Compound & Space group & Theory & Remark & ΔH$_{mix}$ relative to WSi$_2$ (Cmcm) and WGe$_2$ (Cmcm) [meV atom⁻¹] \\
\hline
W2SiGe3 & Amm2 & r2SCAN & doubtful: the cell and its end members may not have kept one structure & 26.58 \\